Computed values

Within r2SCAN shifted to the HSE06 gap, CuZrTiO5 (space group P212121) is found to have a direct optical absorption onset E_onset at 1 μm⁻¹ of 3.91 eV, a theoretical optical absorption onset relative to Eg of 0.16 eV, a direct optical absorption onset E_onset at 10 μm⁻¹ of 3.95 eV, an optical absorption coefficient for vertical transitions at a wavelength of 589 nm of 0.00 per μm and a theoretical maximum power conversion efficiency of a 0.5 μm thick solar cell from direct absorption of 0.1 %. Within r2SCAN shifted to the HSE06 gap, Ce6S14Si2Zn (space group #143) is found to have a direct optical absorption onset E_onset at 1 μm⁻¹ of 2.85 eV, a theoretical optical absorption onset relative to Eg of 0.11 eV, a direct optical absorption onset E_onset at 10 μm⁻¹ of 4.39 eV, an optical absorption coefficient for vertical transitions at a wavelength of 589 nm of 0.00 per μm and a theoretical maximum power conversion efficiency of a 0.5 μm thick solar cell from direct absorption of 4.8 %. Within r2SCAN+U shifted to the HSE06 gap, Mn2SnF6 (space group C2/m) is found to have a direct optical absorption onset E_onset at 1 μm⁻¹ of 4.27 eV, a theoretical optical absorption onset relative to Eg of 0.16 eV, a direct optical absorption onset E_onset at 10 μm⁻¹ of 5.43 eV, an optical absorption coefficient for vertical transitions at a wavelength of 589 nm of 0.00 per μm and a theoretical maximum power conversion efficiency of a 0.5 μm thick solar cell from direct absorption of 0.0 %. Ba3HfO9Ti2 (space group #164) was studied in r2SCAN shifted to the HSE06 gap, where its direct optical absorption onset E_onset at 1 μm⁻¹ equals 3.81 eV, its theoretical optical absorption onset relative to Eg equals 0.14 eV, its direct optical absorption onset E_onset at 10 μm⁻¹ equals 4.20 eV, its optical absorption coefficient for vertical transitions at a wavelength of 589 nm equals 0.00 per μm and its theoretical maximum power conversion efficiency of a 0.5 μm thick solar cell from direct absorption equals 0.2 %. Within r2SCAN+U shifted to the HSE06 gap, NiU2O6 (space group P321) is found to have a direct optical absorption onset E_onset at 1 μm⁻¹ of 3.85 eV, a theoretical optical absorption onset relative to Eg of 0.21 eV, a direct optical absorption onset E_onset at 10 μm⁻¹ of 4.61 eV, an optical absorption coefficient for vertical transitions at a wavelength of 589 nm of 0.00 per μm and a theoretical maximum power conversion efficiency of a 0.5 μm thick solar cell from direct absorption of 0.2 %. Within r2SCAN shifted to the HSE06 gap, GaNa3O8P2 (space group #2) is found to have a direct optical absorption onset E_onset at 1 μm⁻¹ of 7.10 eV, a theoretical optical absorption onset relative to Eg of 0.89 eV, a direct optical absorption onset E_onset at 10 μm⁻¹ of 7.85 eV, an optical absorption coefficient for vertical transitions at a wavelength of 589 nm of 0.00 per μm and a theoretical maximum power conversion efficiency of a 0.5 μm thick solar cell from direct absorption of 0.0 %. Cs3NpO4(OH)2·3H2O (space group #15) was studied in r2SCAN shifted to the HSE06 gap + SOC, where its direct optical absorption onset E_onset at 1 μm⁻¹ equals 3.86 eV, its theoretical optical absorption onset relative to Eg equals 0.40 eV, its direct optical absorption onset E_onset at 10 μm⁻¹ equals 4.79 eV, its optical absorption coefficient for vertical transitions at a wavelength of 589 nm equals 0.00 per μm and its theoretical maximum power conversion efficiency of a 0.5 μm thick solar cell from direct absorption equals 0.2 %. Ce2O6Th (space group #139) was studied in r2SCAN shifted to the HSE06 gap, where its direct optical absorption onset E_onset at 1 μm⁻¹ equals 3.53 eV, its theoretical optical absorption onset relative to Eg equals 0.06 eV, its direct optical absorption onset E_onset at 10 μm⁻¹ equals 3.70 eV, its optical absorption coefficient for vertical transitions at a wavelength of 589 nm equals 0.00 per μm and its theoretical maximum power conversion efficiency of a 0.5 μm thick solar cell from direct absorption equals 1.1 %. Within r2SCAN+rVV10 shifted to the HSE06 gap, BrCl3CuGa (space group #1) is found to have a direct optical absorption onset E_onset at 1 μm⁻¹ of 3.83 eV, a theoretical optical absorption onset relative to Eg of 0.10 eV, a direct optical absorption onset E_onset at 10 μm⁻¹ of 4.49 eV, an optical absorption coefficient for vertical transitions at a wavelength of 589 nm of 0.00 per μm and a theoretical maximum power conversion efficiency of a 0.5 μm thick solar cell from direct absorption of 0.3 %. C17H20O3 (space group #2) was studied in r2SCAN+rVV10 shifted to the HSE06 gap, where its direct optical absorption onset E_onset at 1 μm⁻¹ equals 4.23 eV, its theoretical optical absorption onset relative to Eg equals 0.03 eV, its direct optical absorption onset E_onset at 10 μm⁻¹ equals 4.83 eV, its optical absorption coefficient for vertical transitions at a wavelength of 589 nm equals 0.00 per μm and its theoretical maximum power conversion efficiency of a 0.5 μm thick solar cell from direct absorption equals 0.0 %. Cl6CsGeY (space group #149) was studied in r2SCAN+rVV10 shifted to the HSE06 gap, where its direct optical absorption onset E_onset at 1 μm⁻¹ equals 5.02 eV, its theoretical optical absorption onset relative to Eg equals 0.02 eV, its direct optical absorption onset E_onset at 10 μm⁻¹ equals 5.05 eV, its optical absorption coefficient for vertical transitions at a wavelength of 589 nm equals 0.00 per μm and its theoretical maximum power conversion efficiency of a 0.5 μm thick solar cell from direct absorption equals 0.0 %. La2O14STe4 (space group #2) was studied in r2SCAN shifted to the HSE06 gap, where its direct optical absorption onset E_onset at 1 μm⁻¹ equals 4.86 eV, its theoretical optical absorption onset relative to Eg equals 0.10 eV, its direct optical absorption onset E_onset at 10 μm⁻¹ equals 5.10 eV, its optical absorption coefficient for vertical transitions at a wavelength of 589 nm equals 0.00 per μm and its theoretical maximum power conversion efficiency of a 0.5 μm thick solar cell from direct absorption equals 0.0 %. Cl2HNp (space group #194) was studied in r2SCAN+rVV10 shifted to the HSE06 gap, where its direct optical absorption onset E_onset at 1 μm⁻¹ equals 3.47 eV, its theoretical optical absorption onset relative to Eg equals 0.00 eV, its direct optical absorption onset E_onset at 10 μm⁻¹ equals 3.49 eV, its optical absorption coefficient for vertical transitions at a wavelength of 589 nm equals 0.00 per μm and its theoretical maximum power conversion efficiency of a 0.5 μm thick solar cell from direct absorption equals 1.4 %. AsNa2S3 (space group #12) was studied in r2SCAN shifted to the HSE06 gap, where its direct optical absorption onset E_onset at 1 μm⁻¹ equals 3.43 eV, its theoretical optical absorption onset relative to Eg equals 0.37 eV, its direct optical absorption onset E_onset at 10 μm⁻¹ equals 3.51 eV, its optical absorption coefficient for vertical transitions at a wavelength of 589 nm equals 0.00 per μm and its theoretical maximum power conversion efficiency of a 0.5 μm thick solar cell from direct absorption equals 1.5 %. O3Sr2Zn (space group #62) was studied in r2SCAN shifted to the HSE06 gap, where its direct optical absorption onset E_onset at 1 μm⁻¹ equals 4.33 eV, its theoretical optical absorption onset relative to Eg equals 0.03 eV, its direct optical absorption onset E_onset at 10 μm⁻¹ equals 5.16 eV, its optical absorption coefficient for vertical transitions at a wavelength of 589 nm equals 0.00 per μm and its theoretical maximum power conversion efficiency of a 0.5 μm thick solar cell from direct absorption equals 0.0 %. Within r2SCAN+rVV10 shifted to the HSE06 gap, IPSi (space group #29) is found to have a direct optical absorption onset E_onset at 1 μm⁻¹ of 3.16 eV, a theoretical optical absorption onset relative to Eg of 0.28 eV, a direct optical absorption onset E_onset at 10 μm⁻¹ of 3.29 eV, an optical absorption coefficient for vertical transitions at a wavelength of 589 nm of 0.00 per μm and a theoretical maximum power conversion efficiency of a 0.5 μm thick solar cell from direct absorption of 2.7 %.